First-principles data

interstitial O near the interface of orthorhombic HfO2(100) on amorphous SiO2, 1.2 Å into the amorphous SiO2 from interface 1, bonded to 2 O at charge +2, bonded to 1 Hf + 1 Si at charge -2 / HSE06 (remark: one site in one model) / net spin moment (charge state -1): 1 μB / length of the O atom's shortest bond, to Si (charge state -1): 1.647 Å / intrinsic atomic orbital (IAO) charge of the O atom (charge state -1): -0.50 e / largest Hirshfeld spin of one atom, on O (charge state -1): 0.86 μB
(V_O + 2H) defect near the interface of Si4O5N2 with the Si(001) substrate, d_int = 0.6 Å (in Si, from interface #2) / HSE06 (remark: one site in one model) / net spin moment (charge state +2): 0.00 μB
Si on Ga's site with added H near the interface of Si3N4 on the polar faces of GaN, 3.3 Å into the GaN from interface 1, the Ga face, (0001), of GaN against Si3N4 / HSE06 (remark: one site in one model; the passivant doesn't stay bonded at the defect) / net spin moment (charge state +2): 0.00 μB
unsaturated bond on a Ge atom bonded to three other Ge atoms, close to the interface of SiO2 on Ge(001), d_int = 1.0 Å (in Ge, from interface #2) / HSE06 (remark: one site in one model) / net spin moment (charge state +1): 0.00 μB / length of the Ge atom's shortest bond, to Ge (charge state +1): 2.407 Å / intrinsic atomic orbital (IAO) charge of the Ge atom (charge state +1): 0.25 e
Hf_In near the a-HfO2/a-In2O3 interface, 4.1 Å from interface 1 in a-In2O3, coordinated by 6 O / HSE06 (remark: one site in one model) / net spin moment (charge state +1): 0.00 μB / length of the Hf atom's shortest bond, to O (charge state +1): 2.053 Å / intrinsic atomic orbital (IAO) charge of the Hf atom (charge state +1): 1.66 e
defect complex of N_O and H near the interface of amorphous Al2O3 on amorphous InGa3Zn2O8, 2.5 Å into the a-InGa3Zn2O8 from interface 1 / HSE06 (remark: one site in one model) / net spin moment (charge state 0): 0.00 μB
C_i near the a-HfO2/a-InGaZn4O7 interface, 4.3 Å into the amorphous HfO2 from interface 1, bonded to 3 O at charge +4, bonded to 1 Hf + 2 O at charge +2 / HSE06 (remark: one site in one model) / net spin moment (charge state +4): 0.00 μB / length of the C atom's shortest bond, to O (charge state +4): 1.231 Å / intrinsic atomic orbital (IAO) charge of the C atom (charge state +4): 0.73 e
Si dangling bond (backed by three Si) with P in place of the Si near the interface of SiO2 on Si0.75Ge0.25(001) strained to Si, depth in Si0.75Ge0.25 = 0.8 Å, relative to interface 2 / HSE06 (remark: one site in one model) / net spin moment (charge state 0): 0.00 μB / length of the P atom's shortest bond, to Si (charge state 0): 2.314 Å / intrinsic atomic orbital (IAO) charge of the P atom (charge state 0): -0.25 e
O_i near the a-HfO2/a-InGa3Zn2O8 interface, 0.4 Å into the amorphous InGa3Zn2O8 from interface 2, bonded to 1 Ga + 1 Hf + 1 O at charge 0, bonded to 1 Ga + 2 Hf + 1 Zn at charge -2 / HSE06 (remark: one site in one model) / net spin moment (charge state -2): 0.00 μB / length of the O atom's shortest bond, to Ga (charge state -2): 1.898 Å / intrinsic atomic orbital (IAO) charge of the O atom (charge state -2): -0.86 e
La_Si near the a-La2O3/a-SiO2 interface, 3.0 Å from interface 1 in a-SiO2, coordinated by 4 O / HSE06 (remark: one site in one model) / net spin moment (charge state -1): 0.00 μB / length of the La atom's shortest bond, to O (charge state -1): 2.197 Å / intrinsic atomic orbital (IAO) charge of the La atom (charge state -1): 1.33 e
oxygen vacancy (V_O) close to the interface of SnO(001) with amorphous Al2O3, 2.6 Å from interface 2 in a-Al2O3, coordinated by 3 Al / HSE06+D3(BJ) (remark: one site in one model) / net spin moment (charge state +2): 0.00 μB / shortest distance across the vacancy, Al-Al (charge state +2): 3.05 Å
H interstitial close to the Ge(001)/Al2O3 interface, 0.7 Å into the amorphous Al2O3 from interface 1, the upper (001) face of Ge against Al2O3, bonded to 1 O at charge +1, bonded to 1 O at charge -1 / HSE06 (remark: one site in one model; the H stays a proton, with its electrons on the stack's own atoms) / net spin moment (charge state 0): 1 μB / length of the H atom's shortest bond, to O (charge state 0): 0.976 Å / intrinsic atomic orbital (IAO) charge of the H atom (charge state 0): 0.41 e / largest Hirshfeld spin of one atom, on Ge (charge state 0): 0.24 μB
single H2 molecule on freestanding single-layer 1H-MoS2 with a V_MoS6 vacancy complex (one Mo and all six neighbouring S removed), dissociative adsorption, chemisorbed / HSE06-D3(BJ) on r²SCAN+rVV10 geometries (remark: one such state, which may not be the lowest) / net spin moment: 4 μB / calculated gap between the filled and empty levels at Γ (in a periodic sheet of 74 atoms): 0.58 eV
one O atom on free-standing graphene with a single C vacancy whose 3 rim atoms are replaced by N, atom at the site where it lands / HSE06-D3(BJ) on r²SCAN+rVV10 geometries / net spin moment: 1 μB
C_N (inner site) in free-standing monolayer MoSi2N4 / HSE06 (remark: such sites, shapes and spins missed their lab check) / net spin moment (charge -1): 0.0 μB / distance from the C atom to its nearest neighbour, Si (charge -1): 1.79 Å / Bader charge of the C atom (charge -1): -1.69 e
O vacancy near the interface of Hf0.5Zr0.5O2 on SiO2 on Si(001), 0.6 Å into the amorphous SiO2 from interface 2, the first interface of SiO2 with Hf0.5Zr0.5O2, at a site bonded to 2 Si / HSE06 (remark: one site in one model) / net spin moment (charge state 0): 0.00 μB / shortest distance across the vacancy, Si-Si (charge state 0): 2.40 Å